First-principles data

crystal	symmetry	system	theory	V/N [Å³ per atom]
tetragonal BaMgTe2	P4/mmm	-	TPSSh	36.5
monoclinic Nb2O6Sc	P2_1	uniaxially strained by -1% along [100]	DFT (r2SCAN)	11.9